Computed values

DFT (PBEsol) predicts that N substituting for C (next to 1 Si and 3 Ti) in TiSiC2 (R3m) (6.25% N) has a cell parameter a of 3.164 Å, a c-axis lattice parameter of 15.94 Å, an average nearest-neighbor distance at the 4-coordinate dopant site of 1.947 Å and a relative change in volume per atom of -0.573 %.
DFT (PBE) predicts that a (110)-oriented β-Ga$_{2}$O$_{3}$ surface (9.0 Å thick film) (remark: doubtful: the cells may differ in a second way, such as a distortion that only some of them made, so their differences needn't come from the stated change) has an E$_{vac}$ − E$_{CBM}$ of 4.99 eV. In the lab, Ga2O3 (C2/m) shows an electron affinity of 4 eV (approximate).
r2SCAN meta-GGA predicts that a substitutional I impurity at the Te site (ITe) (next to 2 Ga) in GaAlS$_{2}$Te (#44) (1 out of 6) has a total spin moment per cell of 0.999 Bohr magnetons and a largest local magnetic moment (spin contribution) of 0.160 Bohr magnetons.
HSE06@PBE predicts that a 2D sheet of Sn$_{2}$ZrS$_{6}$ (#12) (1-layer) has a valence band maximum below the vacuum level of 7.23 eV.
DFT (PBE) predicts that a (010)-oriented MoW$_{3}$ surface (#71) (4.5 Å thick film) has a work function of 4.53 eV.
SevenNet-0 (machine-learned potential) predicts that NiMoWTi (#216) has a K$_{0}$ of 220 GPa.
DFT-LDA gives a substitutional Bi impurity at the Te site (BiTe) (site 2 of 2) in In$_{4}$Te$_{2}$SeS (#156) (biaxial ε$_{∥}$ = -3% on (0001), 12.5% Bi) (remark: doubtful: the moment doesn't fit the electron count, so bands are partly filled on this k-mesh) a calculated ε(lowest unoccupied) − ε(highest occupied) of 0.000 eV.
DFT (PBEsol) gives a neutral Li-on-S antisite defect (LiS) (site 1 of 2) in GaLiS$_{2}$ (#33) (32-atom supercell) a total spin moment per cell of 1 Bohr magnetons and a largest local magnetic moment (spin contribution) of 0.142 Bohr magnetons.
DFT-LDA predicts that a substitutional vanadium impurity at the Mo site (site 4 of 4) in Mo$_{4}$S$_{5}$Te$_{3}$ (#156) (1 out of 16) (remark: doubtful: it includes the strain energy of another functional's geometry) has a substitution energy E$_{sub}$ of -0.19 eV.
HSE06@PBE predicts that a (100)-oriented ZnCd$_{2}$S$_{2}$Se surface (#119) (6.1 Å thick film) has an E$_{vac}$ − E$_{CBM}$ of 3.82 eV.
r2SCAN+D4 gives a sheet of AgBiPCl (R3m) (2 layers) (remark: doubtful) a work function of 3.43 eV.
DFT (PBEsol) gives a (110)-oriented Hf$_{2}$CN surface (#123) (9.1 Å thick film) an average nearest-neighbor distance of 2.197 Å, a separation of the film's two opposite outermost atomic planes of 6.959 Å and a shortest nearest-neighbor distance of 2.104 Å.
PET-OMat-S+D3(BJ) (machine-learned potential) gives MoWTe$_{4}$ (#8) an atomic volume of 24.4 A^3/atom.
PBE+D3(BJ) predicts that a substitutional P impurity at the S site (PS) in Mo$_{2}$SSe$_{3}$ (#156) (1 out of 4) has a cell parameter a of 3.256 Å, a c-axis lattice parameter of 12.36 Å, an average nearest-neighbor distance at the 3-coordinate dopant site of 2.415 Å and a relative change in volume per atom of -0.930 %.
PBE+D3(BJ) predicts that the (11-20) surface of Ga2NP (P3m1) (5.3 Å film) has an E$_{vac}$ − E$_{CBM}$ of 4.29 eV.
HSEsol gives a substitutional In impurity at the Hg site (InHg) in MnHgTe$_{2}$ (#115) (1 out of 8) a total spin moment per cell of 1 Bohr magnetons and a largest local magnetic moment (spin contribution) of 4.391 Bohr magnetons.